Calculated properties

MoIr [R-3m, no. 166], (10-10) surface plane, 5.5 Å thick layer by revPBE -> work function Φ 4.02 eV